Q: What does r2SCAN+U give for BaNi2SiO6 (space group P2_1/m, no. 11) (remark: the magnetic order is undecided)?
A: The magnetic moment per atom is 0.00 μ_B/atom.

Task: estimate the r2SCAN meta-GGA result for NiPtF6 (space group Fm-3m, no. 225).
Answer: magnetic moment per atom 0.00 μ_B/atom
As measured, NiPtF6 (LiSbF6 type, R-3) has a saturation moment per atom of 0.136 μB (4.2 K, magnetization vs 1/H).

Q: What does r2SCAN meta-GGA give for Nb3Mn3ZnSi2 (space group Pnma, no. 62) (remark: the magnetic order is undecided)?
A: The magnetic moment per atom is 0.00 μ_B/atom.

Q: What does HSE06+D3 give for Tl4In2TeSe4 (space group Cmc2_1, no. 36)?
A: The magnetic moment per atom is 0.00 μ_B/atom.

Task: estimate the r2SCAN+rVV10 result for Tl2MgSnTe4 (space group I-42m, no. 121).
Answer: magnetic moment per atom 0.00 μ_B/atom

Q: What does r2SCAN meta-GGA give for Y2CoTi2N5 (space group Immm)?
A: The magnetic moment per atom is 0.00 μ_B/atom.

Task: estimate the r2SCAN+U result for MgZn2FeSn2O8 (space group P222_1, no. 17).
Answer: magnetic moment per atom 0.00 μ_B/atom

Task: estimate the r2SCAN meta-GGA result for Ru2WO6 (space group P2_1/c, no. 14).
Answer: magnetic moment per atom 0.22 μ_B/atom

Task: estimate the r2SCAN meta-GGA result for La2AlO4 (space group P2_1/c, no. 14) (remark: the magnetic order is undecided).
Answer: magnetic moment per atom 0.14 μ_B/atom

Task: estimate the r2SCAN meta-GGA result for BaSn2AsN (space group P1, no. 1).
Answer: magnetic moment per atom 0.00 μ_B/atom

Task: estimate the r2SCAN+U result for Y2W2O7 (space group C2, no. 5) (remark: the magnetic order is undecided).
Answer: magnetic moment per atom 0.00 μ_B/atom

Q: What does r2SCAN+U give for CrTi2O6 (space group P-421m) (remark: the magnetic order is undecided)?
A: The magnetic moment per atom is 0.22 μ_B/atom.

Q: What does r2SCAN+rVV10 give for ZnInGaS4 (space group P2_1/m, no. 11)?
A: The magnetic moment per atom is 0.00 μ_B/atom.

Q: What does r2SCAN meta-GGA give for CrWN2 (space group P-3m1, no. 164)?
A: The magnetic moment per atom is 0.00 μ_B/atom.

Task: estimate the r2SCAN+rVV10 result for W2SiO6 (space group C2/m, no. 12).
Answer: magnetic moment per atom 0.00 μ_B/atom

Task: estimate the r2SCAN meta-GGA result for TaAs (space group I4_1md, no. 109).
Answer: magnetic moment per atom 0.00 μ_B/atom

Q: What does r2SCAN meta-GGA give for SrCo5P3 (space group Cmcm, no. 63) (remark: the magnetic order is undecided)?
A: The magnetic moment per atom is 0.00 μ_B/atom.

Q: What does r2SCAN meta-GGA give for WMn4SiB2 (space group I4/mcm, no. 140) (remark: the magnetic order is undecided)?
A: The magnetic moment per atom is 0.00 μ_B/atom.

Q: What does r2SCAN+rVV10 give for Mo2CoAs3 (space group P-6m2, no. 187) (remark: the magnetic order is undecided)?
A: The magnetic moment per atom is 0.00 μ_B/atom.

Q: What does r2SCAN meta-GGA give for NiZn2Al (space group P3m1, no. 156)?
A: The magnetic moment per atom is 0.00 μ_B/atom.

Q: What does r2SCAN meta-GGA give for MnPdGa (space group I4mm)?
A: The magnetic moment per atom is 1.45 μ_B/atom.

Task: estimate the r2SCAN+U result for Ni2FeAlV2O8 (space group C2/m).
Answer: magnetic moment per atom 0.36 μ_B/atom

Q: What does r2SCAN meta-GGA give for NaTiSi2O6 pyroxene (space group C2/c, no. 15) (remark: the magnetic order is undecided)?
A: The magnetic moment per atom is 0.10 μ_B/atom.

Q: What does rev-vdW-DF2 give for PoTeSe (space group Cmc2_1, no. 36)?
A: The magnetic moment per atom is 0.00 μ_B/atom.